the aqueous cleavage of the Ge-H bond of Ge(GeH3)3-H (a cluster model of germanium) by F⁻ with NH4⁺, 3 further explicit waters, etchant at 1 mol/L, its parts already together, direct path with no adduct by r2SCAN-D4/SMD//B3LYP-D4 (remark: this method missed its lab check) -> Gibbs energy of the reactant complex relative to the separated reactants (25 °C) 25.3 kJ/mol, Gibbs energy of the transition state relative to the separated reactants (Ge-F forms, Ge-H breaks and H transfer, 25 °C) 134.3 kJ/mol, Gibbs energy of the product complex relative to the separated reactants (25 °C) 55.1 kJ/mol
the aqueous cleavage of the Si-C bond of Si(OH)F2-CH2SiH3 (a cluster model of SiC or SiCO) by HF with H3O⁺, 3 further explicit waters, etchant at 1 mol/L, its parts already together, associative path by ωB97M-V/C-PCM//B3LYP-D4 (remark: this method missed its lab check) -> Gibbs energy of the reactant complex relative to the separated reactants (25 °C) 28.2 kJ/mol, Gibbs energy of the first transition state relative to the separated reactants (Si-F forms and H transfer, 25 °C) 59.5 kJ/mol, Gibbs energy of the intermediate relative to the separated reactants (adduct, 25 °C) 48.1 kJ/mol, Gibbs energy of the second transition state relative to the separated reactants (Si-O forms, Si-C breaks and H transfer, 25 °C) 147.9 kJ/mol, Gibbs energy of the product complex relative to the separated reactants (25 °C) -52.5 kJ/mol
aqueous cleavage of the Si-O bond of Si(OSi(OH)3)2(OH)-OSi(OH)3 (a cluster model of SiO2) by water (helped by H3PO4), associative pathway, 3 additional explicit waters, etchant concentration 1 mol/L by ωB97M-V/SMD//B3LYP-D4 (remark: this method missed its lab check) -> Gibbs energy of the reactant complex relative to the separated reactants (25 °C) 7.0 kJ/mol, Gibbs energy of the first transition state relative to the separated reactants (Si-O forms, 25 °C) 61.4 kJ/mol, Gibbs energy of the first intermediate relative to the separated reactants (adduct, 25 °C) 60.0 kJ/mol, Gibbs energy of the second intermediate relative to the separated reactants (adduct, 25 °C) 68.4 kJ/mol, Gibbs energy of the third transition state relative to the separated reactants (Si-O breaks, 25 °C) 80.6 kJ/mol, Gibbs energy of the product complex relative to the separated reactants (25 °C) 28.7 kJ/mol
the aqueous cleavage of the Si-N bond of SiF3-NHCH3 (a cluster model of SiCN) by HF, 3 further explicit waters, etchant at 1 mol/L, associative path by LC-ωPBE-D3(BJ)/SMD//B3LYP-D4 (remark: this method missed its lab check) -> Gibbs energy of the reactant complex relative to the separated reactants (25 °C) 30.5 kJ/mol, Gibbs energy of the first transition state relative to the separated reactants (Si-F forms and 2 H transfers, 25 °C) 35.0 kJ/mol, Gibbs energy of the first intermediate relative to the separated reactants (adduct, 25 °C) 0.1 kJ/mol, Gibbs energy of the second intermediate relative to the separated reactants (adduct, 25 °C) -61.3 kJ/mol, Gibbs energy of the third transition state relative to the separated reactants (Si-O forms, 25 °C) -45.8 kJ/mol, Gibbs energy of the third intermediate relative to the separated reactants (adduct, 25 °C) -84.3 kJ/mol
the aqueous cleavage of the Si-N bond of Si(NH2)3-NH2 (a cluster model of silicon nitride) by HF, 6 further explicit waters, etchant at 1 mol/L, associative path by ωB97M-V/C-PCM//B3LYP-D4 (remark: this method missed its lab check) -> Gibbs energy of the reactant complex relative to the separated reactants (25 °C) -1.8 kJ/mol, Gibbs energy of the first transition state relative to the separated reactants (Si-F forms, 25 °C) 31.4 kJ/mol, Gibbs energy of the intermediate relative to the separated reactants (adduct, 25 °C) -35.0 kJ/mol, Gibbs energy of the second transition state relative to the separated reactants (Si-N breaks, 25 °C) -15.6 kJ/mol, Gibbs energy of the product complex relative to the separated reactants (25 °C) -81.9 kJ/mol
HBr-mediated Al–Sb bond scission in the AlSb model cluster AlCl2(H2O)-SbH2 in water, 3 further explicit waters, etchant at 1 mol/L, its parts already together, direct path with no adduct by ωB97M-V/C-PCM//B3LYP-D4 (remark: this method missed its lab check; includes the metal's uptake of water; the metal may hold too few waters) -> Gibbs energy of the reactant complex relative to the separated reactants (25 °C) 13.1 kJ/mol, Gibbs energy of the first transition state relative to the separated reactants (H transfer, 25 °C) 53.4 kJ/mol, Gibbs energy of the intermediate relative to the separated reactants (with the bond whole and no new group other than water on the metal, 25 °C) -72.9 kJ/mol, Gibbs energy of the second transition state relative to the separated reactants (Al-Br forms and Al-Sb breaks, 25 °C) -17.9 kJ/mol, Gibbs energy of the product complex relative to the separated reactants (25 °C) -72.9 kJ/mol
the aqueous cleavage of the Si-Ge bond of SiH2(OH)-GeH3 (a cluster model of SiGe) by OH⁻ with N(CH3)4⁺, 3 further explicit waters, etchant at 1 mol/L, its parts already together, associative path by PBE0-D3(BJ)/SMD//B3LYP-D4 (remark: this method missed its lab check) -> Gibbs energy of the reactant complex relative to the separated reactants (25 °C) -24.5 kJ/mol, Gibbs energy of the first transition state relative to the separated reactants (Si-O forms and H transfer, 25 °C) 27.2 kJ/mol, Gibbs energy of the first intermediate relative to the separated reactants (adduct, 25 °C) 1.1 kJ/mol, Gibbs energy of the second transition state relative to the separated reactants (Si-Ge breaks, 25 °C) 3.3 kJ/mol, Gibbs energy of the second intermediate relative to the separated reactants (with the bond broken and a new group on the center, 25 °C) -35.9 kJ/mol, Gibbs energy of the third transition state relative to the separated reactants (H transfer, 25 °C) -23.0 kJ/mol
the aqueous cleavage of the Si-O bond of Si(OSiH3)3-OSiH3 (a cluster model of SiO2) by H2PO4⁻, 3 further explicit waters, etchant at 1 mol/L, associative path by LC-ωPBE-D3(BJ)/SMD//B3LYP-D4 (remark: this method missed its lab check) -> Gibbs energy of the reactant complex relative to the separated reactants (25 °C) 24.4 kJ/mol, Gibbs energy of the first transition state relative to the separated reactants (Si-O forms, 25 °C) 52.2 kJ/mol, Gibbs energy of the intermediate relative to the separated reactants (adduct, 25 °C) 33.0 kJ/mol, Gibbs energy of the second transition state relative to the separated reactants (Si-O breaks and H transfer, 25 °C) 51.4 kJ/mol, Gibbs energy of the product complex relative to the separated reactants (25 °C) 15.1 kJ/mol
Si–O bond cleavage in water of the SiON model cluster Si(NH<sub>2</sub>)<sub>2</sub>(OH)–OSiH<sub>3</sub> by HF<sub>2</sub>⁻ accompanied by NH<sub>4</sub>⁺, 3 extra explicit H2O, [preassociated etchant] = 1 M, associative mechanism by LC-ωPBE-D3(BJ)/SMD//B3LYP-D4 (remark: this method missed its lab check) -> Gibbs energy of the reactant complex relative to the separated reactants (25 °C) 7.2 kJ/mol, Gibbs energy of the first transition state relative to the separated reactants (Si-F forms, 25 °C) 34.7 kJ/mol, Gibbs energy of the first intermediate relative to the separated reactants (adduct, 25 °C) -28.4 kJ/mol, Gibbs energy of the second transition state relative to the separated reactants (H transfer, 25 °C) 5.5 kJ/mol, Gibbs energy of the second intermediate relative to the separated reactants (adduct, 25 °C) -30.9 kJ/mol, Gibbs energy of the third transition state relative to the separated reactants (Si-F forms, 25 °C) -10.3 kJ/mol
aqueous etch step in which H2O cleaves the Ge-Ge bond of GeH(GeH<sub>3</sub>)<sub>2</sub>-GeH<sub>3</sub> (cluster model of Ge) with assistance from NH<sub>3</sub>, 3 more waters included explicitly, 1 mol dm⁻³ etchant, proceeds directly with no adduct by PBE0-D3(BJ)/SMD//B3LYP-D4 (remark: this method missed its lab check) -> Gibbs energy of the reactant complex relative to the separated reactants (25 °C) 24.3 kJ/mol, Gibbs energy of the intermediate relative to the separated reactants (with the bond broken and a new group on the center, 25 °C) 121.2 kJ/mol, Gibbs energy of the second transition state relative to the separated reactants (H transfer, 25 °C) 135.4 kJ/mol, Gibbs energy of the product complex relative to the separated reactants (25 °C) 58.1 kJ/mol
Ti–O bond cleavage in the titanium silicate cluster model TiF<sub>3</sub>–OSi(OH)<sub>3</sub> by aqueous H<sub>2</sub>O<sub>2</sub> with the reagent's O–O bond left intact, 3 additional explicit water molecules, 1 M etchant, pathway in which the metal first binds the incoming group by ωB97M-V/SMD//B3LYP-D4 (remark: this method missed its lab check; includes the metal's uptake of water; the metal may hold too few waters; forms with a further bridge, which can be much lower, were left out) -> Gibbs energy of the reactant complex relative to the separated reactants (25 °C) -35.7 kJ/mol, Gibbs energy of the first transition state relative to the separated reactants (Ti-O forms, 25 °C) -5.6 kJ/mol, Gibbs energy of the first intermediate relative to the separated reactants (with the bond whole and a new group other than water on the metal, 25 °C) -32.2 kJ/mol, Gibbs energy of the second intermediate relative to the separated reactants (with the bond whole and a new group other than water on the metal, 25 °C) -1.9 kJ/mol, Gibbs energy of the third intermediate relative to the separated reactants (with the bond whole and a new group other than water on the metal, 25 °C) -30.5 kJ/mol, Gibbs energy of the fourth intermediate relative to the separated reactants (with the bond whole and a new group other than water on the metal, 25 °C) -17.0 kJ/mol
the aqueous cleavage of the Si-Si bond of Si(SiH3)(OH)2-SiH3 (a cluster model of silicon) by HF, 2 further explicit waters, etchant at 1 mol/L, associative path by ωB97M-V/C-PCM//B3LYP-D4 (remark: this method missed its lab check) -> Gibbs energy of the reactant complex relative to the separated reactants (25 °C) 21.2 kJ/mol, Gibbs energy of the first transition state relative to the separated reactants (Si-F forms and 2 H transfers, 25 °C) 70.3 kJ/mol, Gibbs energy of the intermediate relative to the separated reactants (adduct, 25 °C) 63.6 kJ/mol, Gibbs energy of the second transition state relative to the separated reactants (Si-Si breaks and 2 H transfers, 25 °C) 92.1 kJ/mol, Gibbs energy of the product complex relative to the separated reactants (25 °C) -116.2 kJ/mol
HF<sub>2</sub>⁻ attack on a Ge(OH)<sub>3</sub>-OGe(OH)<sub>3</sub> cluster representing GeO<sub>2</sub> with Ge–O bond rupture in aqueous medium, associative pathway, 2 additional explicit waters, etchant concentration 1 mol/L by LC-ωPBE-D3(BJ)/SMD//B3LYP-D4 (remark: this method missed its lab check) -> Gibbs energy of the reactant complex relative to the separated reactants (25 °C) 1.5 kJ/mol, Gibbs energy of the first transition state relative to the separated reactants (Ge-F forms and H transfer, 25 °C) 15.4 kJ/mol, Gibbs energy of the intermediate relative to the separated reactants (adduct, 25 °C) 9.1 kJ/mol, Gibbs energy of the second transition state relative to the separated reactants (Ge-O breaks and H transfer, 25 °C) 20.0 kJ/mol, Gibbs energy of the product complex relative to the separated reactants (25 °C) -13.7 kJ/mol
the aqueous cleavage of the Si-O bond of Si(OH)F2-OSiH3 (a cluster model of SiO2) by H3PO4, no further explicit waters, etchant at 1 mol/L, associative path by LC-ωPBE-D3(BJ)/SMD//B3LYP-D4 (remark: this method missed its lab check) -> Gibbs energy of the reactant complex relative to the separated reactants (25 °C) 13.6 kJ/mol, Gibbs energy of the first transition state relative to the separated reactants (Si-O forms, 25 °C) 29.7 kJ/mol, Gibbs energy of the first intermediate relative to the separated reactants (adduct, 25 °C) 22.3 kJ/mol, Gibbs energy of the second transition state relative to the separated reactants (H transfer, 25 °C) 49.8 kJ/mol, Gibbs energy of the second intermediate relative to the separated reactants (adduct, 25 °C) 47.9 kJ/mol, Gibbs energy of the third transition state relative to the separated reactants (Si-O breaks, 25 °C) 53.8 kJ/mol
the aqueous cleavage of the Si-Si bond of SiF3-SiH3 (a cluster model of silicon) by water (helped by NH3), 3 further explicit waters, etchant at 1 mol/L, associative path by DLPNO-CCSD(T)/CBS//B3LYP-D4 plus ωB97M-V/SMD solvation (remark: this method missed its lab check) -> Gibbs energy of the reactant complex relative to the separated reactants (25 °C) 32.6 kJ/mol, Gibbs energy of the first transition state relative to the separated reactants (Si-O forms and 2 H transfers, 25 °C) 38.4 kJ/mol, Gibbs energy of the first intermediate relative to the separated reactants (adduct, 25 °C) -19.2 kJ/mol, Gibbs energy of the second transition state relative to the separated reactants (Si-Si breaks, 25 °C) 56.2 kJ/mol, Gibbs energy of the second intermediate relative to the separated reactants (with the bond broken and a new group on the center, 25 °C) 40.4 kJ/mol, Gibbs energy of the third transition state relative to the separated reactants (2 H transfers, 25 °C) 45.7 kJ/mol
the aqueous cleavage of the Si-O bond of Si(OH)3-OH by F⁻, 6 further explicit waters, etchant at 1 mol/L, associative path by ωB97M-V/C-PCM//B3LYP-D4 (remark: this method missed its lab check) -> Gibbs energy of the reactant complex relative to the separated reactants (25 °C) 0.4 kJ/mol, Gibbs energy of the first transition state relative to the separated reactants (Si-F forms, 25 °C) 32.8 kJ/mol, Gibbs energy of the intermediate relative to the separated reactants (adduct, 25 °C) 19.2 kJ/mol, Gibbs energy of the second transition state relative to the separated reactants (Si-O breaks and 2 H transfers, 25 °C) 60.8 kJ/mol, Gibbs energy of the product complex relative to the separated reactants (25 °C) 7.3 kJ/mol